Calculated properties

Formula & Symmetry & Case & Theory & Result \\
\hline
Nb4 Ru1 Ta5 & P4/mmm & - & PET-MAD-S 1.6 (machine-learned potential) & volume 17.6 Å³ per atom \\
CrAsSe & P213 & (001) surface, 9.0 Å film & r²SCAN & calculated band gap 0.23 eV \\
Ni4 Sb4 Sr3 & I$\bar{4}$2m & neutral Ni vacancy defect, pure-element reservoirs, 33-atom supercell & MACE-MPA-0 (machine-learned potential) & formation energy 0.56 eV \\
Au5 Ta1 & Amm2 & (010) facet, 4.2 Å thick film & GGA-PBEsol & work function 4.95 eV \\